The (100) surface of K2(N3)Br [P4/mbm] was studied in r2SCAN, where its γ_surf equals 0.23 J/m2.